First-principles data

A S$_{\mathrm{C}}$ center in 4H-silicon carbide in P6$_{3}$mc (polytype: 4H, defect charge: +1, total spin: 1/2, C site: hexagonal, approx. defect point group: Cs) was studied in PBEsol on HSE06 geometries, where its net spin on all the C atoms equals 0.29 electrons, its net spin on all the S atoms equals 0.02 electrons and its net spin on all the Si atoms equals 0.69 electrons.
N$_{\mathrm{C}}$-Mg$_{\mathrm{C}}$ in C (carbon) in Fd-3m (charge state 0, total spin 1/2, point group approx. Cs) was studied in r2SCAN on HSE06 geometries, where its net spin on all the C atoms equals 0.94 electrons, its net spin on all the Mg atoms equals 0.06 electrons and its net spin on all the N atoms equals 0.00 electrons.